Calculated properties

Task: estimate the r2SCAN result for Y3Pd2Ga7 (space group #166) (on the lattice of Y3Pd2Al7).
Answer: average nearest-neighbor distance ⟨d_NN⟩ 2.744 Å and average distance from the Ga site to the atoms in its nearest-neighbour shell 2.720 Å

Task: estimate the r2SCAN result for CuZnO2 (space group P3m1) (+2% uniaxial strain along [1-100], other dimensions held).
Answer: average nearest-neighbor distance ⟨d_NN⟩ 1.953 Å, shortest Zn nearest-neighbour distance 1.959 Å and distance from Zn to its farthest first-shell neighbor 2.022 Å

Task: estimate the r2SCAN result for PdCoO2 delafossite (+1.5% shear strain between [1-100] and [0001]).
Answer: average nearest-neighbor distance ⟨d_NN⟩ 1.919 Å, shortest Co nearest-neighbour distance 1.891 Å and distance from Co to its farthest first-shell neighbor 1.895 Å

Task: estimate the r²SCAN+D3(BJ) result for C8H7ClO2Ru (space group #2) (+3% biaxial strain in the (001) plane, other dimensions held).
Answer: average nearest-neighbor distance ⟨d_NN⟩ 1.226 Å, shortest Ru nearest-neighbour distance 1.859 Å and distance from Ru to its farthest first-shell neighbor 1.861 Å

Q: What does PBEsol give for HfFe2In (space group #123) (on the lattice of TiFe2In)?
A: The average nearest-neighbor distance ⟨d_NN⟩ is 2.600 Å and the mean bond length between the Hf site and its 14 nearest neighbours is 2.772 Å.

Task: estimate the HSE06 result for CdGa4As4Se (space group Cm) (on the lattice of CdGa4P4Se).
Answer: average nearest-neighbor distance ⟨d_NN⟩ 2.397 Å and mean bond length between the As site and its 4 nearest neighbours 2.400 Å

Task: estimate the PBEsol result for V6AlGa (space group P-4m2) (-1.5% biaxial strain in the (001) plane, other dimensions held).
Answer: average nearest-neighbor distance ⟨d_NN⟩ 2.397 Å, shortest V nearest-neighbour distance 2.301 Å and distance from V to its farthest first-shell neighbor 2.891 Å

Task: estimate the r2SCAN result for a nanosheet of B2NSb.
Answer: average nearest-neighbor distance ⟨d_NN⟩ 1.653 Å, thickness between the outermost atoms 2.795 Å, lattice constant a 5.072 Å, cell length b 5.297 Å and mean bond length between the Sb site and its 3 nearest neighbours 2.244 Å

Q: What does PBEsol give for Hf2Mn (space group #12) (on the lattice of Hf2Mo)?
A: The average nearest-neighbor distance ⟨d_NN⟩ is 2.523 Å and the mean bond length between the Mn site and its 8 nearest neighbours is 2.796 Å.

Q: What does r2SCAN give for Ir4MgZnHf2 (space group #139) (on the lattice of Ir4MgZnAl2)?
A: The average nearest-neighbor distance ⟨d_NN⟩ is 2.610 Å and the mean bond length between the Hf site and its 8 nearest neighbours is 2.610 Å.

Task: estimate the HSE06 result for chalcopyrite CuAlSe2 (+1% uniaxial strain along [001], other dimensions held).
Answer: average nearest-neighbor distance ⟨d_NN⟩ 2.418 Å, shortest Cu nearest-neighbour distance 2.454 Å and distance from Cu to its farthest first-shell neighbor 2.454 Å

Q: What does r2SCAN give for CdPbAs2 (space group Ama2) (on the lattice of CdSnAs2)?
A: The average nearest-neighbor distance ⟨d_NN⟩ is 2.612 Å and the mean bond length between the Pb site and its 4 nearest neighbours is 2.704 Å.

Task: estimate the HSE06 result for Cu2GeSSe2 (space group #36) (+2.25% shear strain between [100] and [010]).
Answer: average nearest-neighbor distance ⟨d_NN⟩ 2.313 Å, shortest Cu nearest-neighbour distance 2.305 Å and distance from Cu to its farthest first-shell neighbor 2.471 Å

Task: estimate the HSE06 result for Cs2ThBr6 (space group #225) (on the lattice of Cs2ThI6).
Answer: average nearest-neighbor distance ⟨d_NN⟩ 3.181 Å and average distance from the Br site to the atoms in its nearest-neighbour shell 2.846 Å

Task: estimate the r2SCAN result for Y4PdPtN4 (space group Cmmm) (on the lattice of La4PdPtN4).
Answer: average nearest-neighbor distance ⟨d_NN⟩ 2.176 Å and mean bond length between the Y site and its 5 nearest neighbours 2.563 Å

Task: estimate the r2SCAN result for a nanosheet of Au3Ga3Se4Te2.
Answer: average nearest-neighbor distance ⟨d_NN⟩ 2.468 Å, thickness between the outermost atoms 6.465 Å, lattice constant a 3.814 Å, cell length b 20.93 Å and mean bond length between the Au site and its 4 nearest neighbours 2.780 Å

Task: estimate the r2SCAN result for Al5N3P2 (space group #139) (on the lattice of Al5N3As2).
Answer: average nearest-neighbor distance ⟨d_NN⟩ 2.041 Å and mean bond length between the P site and its 4 nearest neighbours 2.339 Å

Task: estimate the r2SCAN result for Sn3Cu2AgS8 (space group #166) (on the lattice of Ti3Cu2AgS8).
Answer: average nearest-neighbor distance ⟨d_NN⟩ 2.285 Å and mean bond length between the Sn site and its 6 nearest neighbours 2.508 Å

Task: estimate the PBEsol result for Lu2O2Cl5 (space group #65) (on the lattice of U2O2Cl5).
Answer: average nearest-neighbor distance ⟨d_NN⟩ 2.404 Å and mean bond length between the Lu site and its 2 nearest neighbours 2.086 Å

Q: What does r2SCAN give for Hf2CS (space group #194) (on the lattice of Hf2CSe)?
A: The average nearest-neighbor distance ⟨d_NN⟩ is 2.424 Å and the mean bond length between the S site and its 6 nearest neighbours is 2.737 Å.

Task: estimate the r2SCAN result for TiPd3 (space group Pmmn) (+3% biaxial strain in the (001) plane, other dimensions held).
Answer: average nearest-neighbor distance ⟨d_NN⟩ 2.766 Å, shortest Pd nearest-neighbour distance 2.761 Å and distance from Pd to its farthest first-shell neighbor 2.870 Å

Task: estimate the r2SCAN result for σ-Ta2Al (space group #136) (+1% uniaxial strain along [100], other dimensions held).
Answer: average nearest-neighbor distance ⟨d_NN⟩ 2.663 Å, shortest Al nearest-neighbour distance 2.684 Å and distance from Al to its farthest first-shell neighbor 3.073 Å

Task: estimate the r2SCAN result for Zr3TaNb8 (space group #160) (on the lattice of Zr3TaCr8).
Answer: average nearest-neighbor distance ⟨d_NN⟩ 2.629 Å and mean bond length between the Nb site and its 6 nearest neighbours 2.494 Å

Q: What does r2SCAN give for ordered In0.4Ga0.6As (space group #44) (+3% biaxial strain in the (001) plane, other dimensions held)?
A: The average nearest-neighbor distance ⟨d_NN⟩ is 2.533 Å, the shortest As nearest-neighbour distance is 2.501 Å and the distance from As to its farthest first-shell neighbor is 2.691 Å.